Simulation summary

According to HSE06 hybrid DFT, the neutral V_Te defect (site 2 of 3) in Ge5Te6 in C2/m (33-atom host supercell) has a D(E) averaged from about 0.4 eV below to about 0.4 eV above EF of 0.232 states/eV per atom.